* BaNbSbO6 [P312]: WC reciprocal of the direction-averaged inverse hole effective mass 2.090 mₑ
* Sn2PtSSe5 [Cm], sheet, 2 layers: DFT-LDA (remark: doubtful) reciprocal of the direction-averaged inverse hole effective mass 1.413 mₑ